DFT results

CuAu8Zn2 [C2/m] by r²SCAN => mean net atomic charge of Cu from Bader analysis 0.42 e, mean net atomic charge of Au from Bader analysis -0.22 e, mean net atomic charge of Zn from Bader analysis 0.69 e
defect chalcopyrite cadmium gallium sulfide by r²SCAN => mean net atomic charge of Cd from Bader analysis 0.95 e, mean net atomic charge of Ga from Bader analysis 1.32 e, mean net atomic charge of S from Bader analysis -0.90 e
Sc5In3 [Cmmm] by r²SCAN => calculated band gap Eg 0.00 eV
ordered AuIn0.5Ga1.5 [P-1] by r²SCAN => DOS at the Fermi level (SOC included) 0.32 per eV per atom
CoRhAs2 [P21/m] by r²SCAN => cell volume per atom 14.5 Å³/atom
Fr5TlCl6 [C2/m] by r²SCAN+rVV10 => energy above the convex hull 54 meV per atom, ρ_calc 5.07 g cm⁻³, formation energy with SOC -2.023 eV per atom
Ni2FeGa [P4/mmm] by r²SCAN => σ_abs/V for a small spherical nanoparticle in water at λ = 400–700 nm 14 μm²/μm³, σ_abs/V for a small spherical nanoparticle in water at λ = 700–1350 nm 5.5 μm²/μm³
CaSc4Se5 [C2/m] by r²SCAN => mean net atomic charge of Ca from Bader analysis 1.43 e, mean net atomic charge of Sc from Bader analysis 1.59 e, mean net atomic charge of Se from Bader analysis -1.55 e
MnFeAl2 [Cmmm] by r²SCAN => B0 119 GPa
YSc9Zr2 [P4/mmm] by r²SCAN => enthalpy of formation 0.08 eV per atom
Ca2Pt3Zn [R-3m] by r²SCAN => calculated band gap Eg 0.00 eV
TlTm2CuS4 [Cmcm] by r²SCAN (remark: 4f levels left out) => energy above the convex hull 0.0 meV per atom, ρ_calc 6.86 g cm⁻³, formation energy with SOC -1.665 eV per atom
RbK2Ni2F7 [I4/mmm] by r²SCAN+U => cell volume per atom 14.4 Å³/atom
CuGaRhS4 [P4122] by r²SCAN => DOS(EF) 0.88 per eV per atom
Cs2NiF5 [P4/mmm] by r²SCAN+U => number of electrons in occupied 5p states per Cs atom 6.0, occupied Cs 5p band centre relative to the VBM -5.13 eV, number of electrons in occupied 3d states per Ni atom 7.9, occupied Ni 3d band centre relative to the VBM -2.72 eV, number of electrons in occupied 2p states per F atom 5.7, occupied F 2p band centre relative to the VBM -2.02 eV
Pb2(BO3)F [P63/m] by r²SCAN => mean Pb Bader volume 24.4 Å3, mean B Bader volume 1.6 Å3, mean O Bader volume 15.7 Å3, mean F Bader volume 15.2 Å3
NaLi2NpCl6 [R3] by r²SCAN+U => minimum Li–Cl interatomic distance 2.49 Å, minimum Np–Cl interatomic distance 2.74 Å, minimum Na–Cl interatomic distance 2.76 Å
SrRh2Zn5 [Immm] by r²SCAN => real part of the dielectric function at 633 nm -12, imaginary permittivity ε″ at 633 nm 14
ZrCuAu2Zn2 [P-3m1] by r²SCAN => bare intraband plasma frequency ħω_p 4.78 eV, lowest principal unscreened plasma frequency 4.40 eV, lowest plasmon energy 12.60 eV, Q_LSP (−ε′/ε″) at 633 nm 0.36, fraction of incident sunlight absorbed by an opaque specimen 37 %, T_vis of a 10 nm film 31 %
Zr3CrMn8 [P1] by r²SCAN => mean net atomic charge of Zr from Bader analysis 1.20 e, mean net atomic charge of Cr from Bader analysis 0.25 e, mean net atomic charge of Mn from Bader analysis -0.48 e
Zr2Sb [C2/m] by r²SCAN => Vzz(Sb) -2.49 ×10²¹ V/m², quadrupole asymmetry parameter for antimony 0.05, Sb quadrupolar coupling constant CQ (absolute value) 32.7 MHz, highest nuclear quadrupole resonance frequency of antimony 9.81 MHz
C18H12Cl4 [P21/c] by r²SCAN+rVV10 => mean net atomic charge of C from Bader analysis 0.01 e, mean net atomic charge of H from Bader analysis 0.07 e, mean net atomic charge of Cl from Bader analysis -0.25 e
Sr8ZnBi5 [I-4] by r²SCAN+rVV10 => net magnetization 0.07 μB/atom
DySCl [P21/c] by r²SCAN => number of electrons in occupied 5d states per Dy atom 1.7, number of electrons in occupied 3p states per S atom 4.7, occupied S 3p band centre relative to the VBM -1.60 eV, number of electrons in occupied 3p states per Cl atom 5.4, occupied Cl 3p band centre relative to the VBM -3.16 eV